Simulation summary

In6Ga2N (Fm-3m), on the lattice of Sc6Ga2N / HSE06 hybrid DFT (remark: doubtful) / density of states N(E) averaged over approximately E$_F$ ± 0.2 eV 0.230 states/eV per atom
RhCu5 (R32) / OFR2 / density of states N(E) averaged over approximately E$_F$ ± 0.2 eV 0.461 states/eV per atom
rhombohedral Pd$_2$CuSn$_4$ (R$\bar{3}$m), (11$\bar{2}$0)-plane biaxial strain: +1% / HSE06 hybrid DFT / density of states N(E) averaged over approximately E$_F$ ± 0.2 eV 0.293 states/eV per atom / ΔE vs. the undeformed cell 1.559 meV per atom / average in-plane stress (tensile positive) 1.189 GPa
tetragonal V$_7$Ag (I4/mmm) / r2SCAN+rVV10 (remark: doubtful: the average over energy may be far from the value at the Fermi level itself, and can even change the other way) / density of states N(E) averaged over approximately E$_F$ ± 0.2 eV 1.007 states/eV per atom
tetragonal AgNi$_2$VS$_4$ (P$\bar{4}$2m), (001)-plane biaxial strain: +2% / v2-sregTM (remark: doubtful: the average over energy may be far from the value at the Fermi level itself, and can even change the other way) / density of states N(E) averaged over approximately E$_F$ ± 0.2 eV 0.569 states/eV per atom
tetragonal CdSnSeTe (I$\bar{4}$m2) / DFT (PBEsol) / density of states N(E) averaged over approximately E$_F$ ± 0.2 eV 0.220 states/eV per atom
tetragonal ordered Hf$_{0.2}$Zr$_{0.8}$Zn (P4/mmm), +1.6% [100] uniaxial strain, lateral dimensions fixed / HSEsol+SOC / density of states N(E) averaged over approximately E$_F$ ± 0.2 eV 0.194 states/eV per atom
orthorhombic RuPdNi$_2$B$_2$ (Fmm2) / HSE06 hybrid DFT (remark: doubtful: the average over energy may be far from the value at the Fermi level itself, and can even change the other way) / density of states N(E) averaged over approximately E$_F$ ± 0.2 eV 0.302 states/eV per atom
trigonal TaZr$_2$Se$_4$Te$_2$ (P3m1) / r2SCAN+D3(BJ) / density of states N(E) averaged over approximately E$_F$ ± 0.2 eV 0.510 states/eV per atom
rhombohedral BaNiGe$_2$ (R$\bar{3}$m) / r2SCAN meta-GGA / density of states N(E) averaged over approximately E$_F$ ± 0.2 eV 0.395 states/eV per atom / mean Fermi speed 5.546 10⁵ m/s
HfSnTe6Zr (No. 156) / rev-vdW-DF2 / density of states N(E) averaged over approximately E$_F$ ± 0.2 eV 0.347 states/eV per atom / shear modulus (VRH average) 13.55 GPa / VRH Young's modulus 34.86 GPa / elastic modulus C$_{11}$ 68.00 GPa / elastic modulus C$_{12}$ 23.07 GPa / elastic modulus C$_{13}$ 13.02 GPa
RhCo3Ni2 (Amm2), +2.4% biaxial strain in the (001) plane / optB88-vdW / density of states N(E) averaged over approximately E$_F$ ± 0.2 eV 0.934 states/eV per atom / spin polarization P close to the Fermi level -55.09 % / largest on-site spin moment 1.746 μ_B
tetragonal V$_3$Re$_5$ (P4/mmm) / r2SCAN meta-GGA / density of states N(E) averaged over approximately E$_F$ ± 0.2 eV 0.711 states/eV per atom
Hf3Nb2Pt (Cmmm) / r2SCAN meta-GGA / density of states N(E) averaged over approximately E$_F$ ± 0.2 eV 1.045 states/eV per atom
trigonal In$_2$Cu (P$\bar{3}$m1) / WC / density of states N(E) averaged over approximately E$_F$ ± 0.2 eV 0.387 states/eV per atom
tetragonal Rh$_3$P$_2$ (P$\bar{4}$m2) / vdW-DF-cx / density of states N(E) averaged over approximately E$_F$ ± 0.2 eV 0.512 states/eV per atom
hexagonal ScV$_2$ (P6/mmm) / AM05 / density of states N(E) averaged over approximately E$_F$ ± 0.2 eV 1.063 states/eV per atom / mean Fermi speed 2.637 10⁵ m/s
Nb3Mo7 (C2/m) / TM / density of states N(E) averaged over approximately E$_F$ ± 0.2 eV 0.564 states/eV per atom
orthorhombic Ba$_2$ZnSn (Imm2) / HSE12s+SOC (remark: doubtful) / density of states N(E) averaged over approximately E$_F$ ± 0.2 eV 0.702 states/eV per atom
rhombohedral Ta$_2$In$_2$C (R$\bar{3}$m) / AM05 / density of states N(E) averaged over approximately E$_F$ ± 0.2 eV 0.383 states/eV per atom
tetragonal VCoGe$_2$ (P4/nmm), (001)-plane biaxial strain: +0.5% / r2SCAN meta-GGA / density of states N(E) averaged over approximately E$_F$ ± 0.2 eV 0.700 states/eV per atom / ΔE vs. the undeformed cell 0.713 meV per atom / average in-plane stress (tensile positive) 1.599 GPa
monoclinic ZrNbSnS$_6$ (Cm) / optB88-vdW / density of states N(E) averaged over approximately E$_F$ ± 0.2 eV 0.323 states/eV per atom
tetragonal Pd$_5$Cu$_3$ (P4/mmm), under +2.25% shear between [100] and [001] / WC / density of states N(E) averaged over approximately E$_F$ ± 0.2 eV 1.144 states/eV per atom
Sc5P4S (I4/mmm), at 9 GPa / r2SCAN meta-GGA / density of states N(E) averaged over approximately E$_F$ ± 0.2 eV 0.182 states/eV per atom